{"formula": "sinoite (N2OSi2)", "case": "vacancy–H complex (V(N)–H(i)), charge +1, spin 1/2, about C1 symmetry, nucleus: H with 1 Si at 1.55 Å, part of the defect, 2.35 Å from the atom with the most spin", "xc": "r²SCAN on HSE06 geometries", "remark": "this charge is never the stable one", "isotropic component of the ¹H hyperfine tensor [MHz]": 102, "T(¹H) (A∥ = A_iso + 2T) [MHz]": 21.7, "site spin magnetisation (Voronoi-cell integration) [electrons]": 0.203}
{"formula": "quartz (O2Si)", "sg": "#154", "case": "H at an interstitial site (H(i)), charge 0, spin 1/2, about C2 symmetry, nucleus: H with 6 O at 2.31 to 2.42 Å and 2 Si at 2.47 Å, part of the defect and with the most spin", "xc": "DD-PBE0 on HSE06 geometries", "remark": "this charge is never the stable one", "isotropic component of the ¹H hyperfine tensor [MHz]": 1460, "T(¹H) (A∥ = A_iso + 2T) [MHz]": 2.41, "site spin magnetisation (Voronoi-cell integration) [electrons]": 0.841}
{"formula": "β-Si3N4", "sg": "P63/m", "case": "Si on N's site next to interstitial H, charge -1, spin 1/2, on the N site with 3 Si at a mean 1.74 Å, about C1 symmetry, nucleus: H with 1 Si at 1.57 Å, part of the defect, 1.57 Å from the atom with the most spin", "xc": "DD-PBE0 on HSE06 geometries", "remark": "this charge is never the stable one", "isotropic component of the ¹H hyperfine tensor [MHz]": 346, "T(¹H) (A∥ = A_iso + 2T) [MHz]": 1.09, "site spin magnetisation (Voronoi-cell integration) [electrons]": 0.207}
{"formula": "AlN", "case": "O–H complex (O(N)–H(i)), charge +1, spin 1/2, about Cs symmetry, nucleus: H with 3 Al at 1.96 to 2.02 Å and 3 N at 2.08 to 2.14 Å, part of the defect and with the most spin", "xc": "PBEsol on HSE06 geometries", "remark": "this charge is never the stable one", "isotropic component of the ¹H hyperfine tensor [MHz]": 956, "T(¹H) (A∥ = A_iso + 2T) [MHz]": 2.18, "site spin magnetisation (Voronoi-cell integration) [electrons]": 0.472}
{"formula": "monoclinic HfO2", "case": "Al–H complex (Al(Hf)–H(i)), charge -1, spin 1/2, about C1 symmetry, nucleus: H with 1 O at 0.97 Å and 1 Hf at 2.56 Å, part of the defect, 2.56 Å from the atom with the most spin", "xc": "DD-PBE0 on HSE06 geometries", "remark": "this charge is never the stable one", "isotropic component of the ¹H hyperfine tensor [MHz]": 2.29, "T(¹H) (A∥ = A_iso + 2T) [MHz]": 1.89, "site spin magnetisation (Voronoi-cell integration) [electrons]": 0.007}
{"formula": "MgO", "case": "vacancy–H complex (V(Mg)–H(i)), charge +1, spin 1, about Cs symmetry, nucleus: H with 1 O at 0.98 Å, part of the defect, 3.14 Å from the atom with the most spin", "xc": "DD-PBE0 on HSE06 geometries", "remark": "HSE06, which gave the structure, may spread the hole too far", "isotropic component of the ¹H hyperfine tensor [MHz]": 0.25, "T(¹H) (A∥ = A_iso + 2T) [MHz]": 2.30, "site spin magnetisation (Voronoi-cell integration) [electrons]": -0.003}
{"formula": "3C-SiC", "sg": "F-43m", "case": "vacancy of Si next to interstitial H, 3C polytype, charge -1, spin 1, about C3v symmetry, nucleus: H with 1 C at 1.10 Å, part of the defect, 2.5 Å from the atom with the most spin", "xc": "PBEsol on HSE06 geometries", "isotropic component of the ¹H hyperfine tensor [MHz]": -0.44, "T(¹H) (A∥ = A_iso + 2T) [MHz]": 0.66, "site spin magnetisation (Voronoi-cell integration) [electrons]": 0.040}
{"formula": "h-BN", "sg": "#194", "case": "H–H complex (H(i)–H(i)), at the measured lattice, charge +1, spin 1/2, about Cs symmetry, nucleus: H with 1 N at 1.03 Å, part of the defect, 3.1 Å from the atom with the most spin", "xc": "r²SCAN on HSE06 geometries", "remark": "this charge is never the stable one", "isotropic component of the ¹H hyperfine tensor [MHz]": 22.6, "T(¹H) (A∥ = A_iso + 2T) [MHz]": 1.81, "site spin magnetisation (Voronoi-cell integration) [electrons]": 0.012}